Calculated properties

crystal  space group  system  method  remark  energy of H2O's fragments side by side in r2SCAN [eV]
sylvanite (AgAuTe4)  -  (010)-oriented surface  DFT (r2SCAN)  on (010), next to Te  1.42
V4MoMn  P4/mmm  (110) surface  DFT (r2SCAN)  on (110), next to Mn and V  -2.68
Zr4PtGa  P4/mcc, tetragonal  (211)-oriented surface  DFT (r2SCAN)  on (211), O next to Zr, H to Pt and Zr  -3.29
TiIrO4  Cmmm, orthorhombic  (010)-oriented surface  DFT (r2SCAN)  on (010), O next to Ti, H to O  -1.17
Li3Cu13  Amm2  (111) surface  DFT (r2SCAN)  on the LiCu3 side of (111), next to Cu and Li  -1.75
L10 CuAu  P4/mmm, tetragonal  (101)-oriented surface  DFT (r2SCAN)  on (101), O next to Cu, H to Au and Cu  0.53
Li5Ga4  P-3m1  (0001) surface  DFT (r2SCAN)  on (0001), O next to Li, H to Ga  -1.79
Y2Ta3Ge4  P21/c, monoclinic  (100)-oriented surface  DFT (r2SCAN)  on (100), next to Ta and Y  -2.60
AlB2  P6/mmm, hexagonal  (0001)-oriented surface  DFT (r2SCAN)  on (0001), O next to Al, H to B  -1.71
Ti2TaSi2  P4/mbm, tetragonal  (001)-oriented surface  DFT (r2SCAN)  on the Ti side of (001), O next to Ti, H to Ta and Ti  -3.70
Hf2CS MAX phase  -  (0001)-oriented surface  DFT (r2SCAN)  on (0001), O next to Hf, H to S  -2.10
TiNi2B4  Immm  (001) surface  DFT (r2SCAN)  on (001), O next to Ni, H to B and Ni  0.29
Nb2Mo  I4/mmm  (110) surface  DFT (r2SCAN)  on (110), next to Mo and Nb  -2.71
La2In3Bi3  Pmmm, orthorhombic  (112)-oriented surface  DFT (r2SCAN)  on (112), O next to La, H to Bi  -0.34
Ni2ZnSi2  P-3m1, trigonal  (11-20)-oriented surface  DFT (r2SCAN)  on (11−20), O next to Ni and Zn, H to Ni and Si  -0.40
TiSi2-type TiGe2  -  (001)-oriented surface  DFT (r2SCAN)  on (001), O next to Ti, H to Ge  -1.12
Ti3WC4  R-3m, rhombohedral  (01-18)-oriented surface  DFT (r2SCAN)  on (01−18), O next to Ti, H to C  -0.78
Ni2AuAl  P4/mmm  (110) surface  DFT (r2SCAN)  on (110), O next to Al and Ni, H to Ni  -1.28
CaNd5In3  P-62m, hexagonal  (10-10)-oriented surface  DFT (r2SCAN)  on the CaNdIn side of (10−10), O next to Ca and Nd, H to Ca, In and Nd  -3.27
HfZr4N4  I4/m  (001) surface  DFT (r2SCAN)  on (001), O next to Zr, H to Hf and Zr  -2.45
Mo2CoB2  Immm, orthorhombic  (112)-oriented surface  DFT (r2SCAN)  on (112), nearest to B and Mo  -1.62
Nb7W  I4/mmm, tetragonal  (114)-oriented surface  DFT (r2SCAN)  on (114), O next to Nb and W, H to Nb  -2.86
C40 NbSi2  P6222  (10-11) surface  DFT (r2SCAN)  on (10−11), O next to Nb and Si, H to Si  -0.64
Hf2ZrAlN  Cmcm, orthorhombic  (130)-oriented surface  DFT (r2SCAN)  on (130), O next to Hf and Zr, H to Al, Hf and Zr  -2.88
Mn4Co3  R-3, rhombohedral  (11-20)-oriented surface  DFT (r2SCAN)  on (11−20), next to Co and Mn  -2.00
SrRh4Ge6  I-42m, tetragonal  (112)-oriented surface  DFT (r2SCAN)  on the SrGe side of (112), O next to Rh and Sr, H to Rh  -1.39
MnCoB3  Cmcm, orthorhombic  (131)-oriented surface  DFT (r2SCAN)  on (131), next to B and Co  -1.39
UTaC2  R-3m  (10-14) surface  DFT (r2SCAN)  on (10−14), O next to U, H to C  -1.86
BaAuSn3  I4mm, tetragonal  (112)-oriented surface  DFT (r2SCAN)  on the Sn side of (112), O next to Ba and Sn, H to Sn  -0.39
Hf2Ni2Pd  P4/mbm  (201) surface  DFT (r2SCAN)  on (201), O next to Hf and Ni, H to Hf, Ni and Pd  -2.41
Zr2Nb2C3  C2/m, monoclinic  (31-1)-oriented surface  DFT (r2SCAN)  on (31−1), next to Nb and Zr  -2.47
Ti2NbAl  Cmcm  (110) surface  DFT (r2SCAN)  on (110), O next to Ti, H to Nb and Ti  -2.62